| formula | system | functional | remark | NH-radical binding energy (bound if >0), q = +1 before and after binding [eV] |
|---|---|---|---|---|
| V_O–NH complex near the a-SiO2/a-InGaZnO4 interface (model 2) | 3.2 Å from interface 1 on the amorphous InGaZnO4 side | r2SCAN meta-GGA | one site in one model; the passivant doesn't stay bonded at the defect; includes a wider rearrangement of the stack; not checked against measurements | 4.22 |